Calculated properties

HSE06+D3 gives MnLi4Te3 in P-3m1, #164 a net magnetization of 0.00 Bohr magnetons per atom.
r²SCAN+rVV10 predicts that Ti2GeO6 in P321, #150 has a net magnetization of 0.00 Bohr magnetons per atom.